Computed values

crystal & space group & case & functional & remark & result & expt. \\
\hline
CdPbTe$_{2}$ & Cm, #8 & - & DFT (PBE) & doubtful & average DOS within approximately ±0.2 eV of the Fermi level 0.168 states/eV per atom & - \\
NbVS$_{4}$ & P$\bar{6}$m2, #187 & biaxial ε$_{∥}$ = -1.2%, (0001) plane & rVV10 & - & ε$_{zz}$ (z normal to the (0001) plane) 0.694 % & - \\
MgZn3Sn2Si2N8 & C2 & +2.4% uniaxial strain along [100], other dimensions held & PET-OMAD-S+D3(BJ) (machine-learned potential) & - & strain-induced change in total energy 5.801 meV atom⁻¹; σ (uniaxial, tension positive) 6.522 GPa & - \\
wurtzite zinc monoselenide & P6$_{3}$mc, #186 & biaxial ε$_{∥}$ = +2%, (0001) plane & PET-MAD-S 1.6 (machine-learned potential) & - & strain-induced change in total energy 6.803 meV atom⁻¹; average in-plane stress (tensile positive) 2.341 GPa & - \\
InSc$_{3}$YN$_{5}$ & Cm, #8 & - & DFT (PBEsol) & - & volume per atom 12.1 A^3/atom & - \\
L10 FePt & P4/mmm & +1% biaxial strain in the (001) plane & DFT (PBEsol) & - & lattice parameter along the a axis 2.713 Å; unit-cell parameter c 3.678 Å; ρ$_{calc}$ 15.40 g/cc; mean NN distance 2.657 Å; shortest bond length from Pt to its first coordination sphere 2.657 Å; longest center-to-vertex distance in the Pt coordination polyhedron 2.713 Å & unstrained FePt (tetragonal, P4/mmm): a = 2.72, c = 3.72 Å (primitive tetragonal cell, X-ray powder diffraction); unstrained FePt (tetraferroplatinum, P4/mmm): density 15.07 g/cm³ \\
zirconium(IV) oxide & Pbcn, #60 & - & SevenNet-l3i5 (machine-learned potential) & - & formation energy from the elements -3.31 eV/atom & ZrO2 (α, monoclinic, P21/c): formation enthalpy -263.04 kcal/mol (single crystal, 298.15 K) \\
HfSnGeSi3N8 & Pm & at 3 GPa & DFT (PBE) & - & CBM effective mass 0.40 m0 & - \\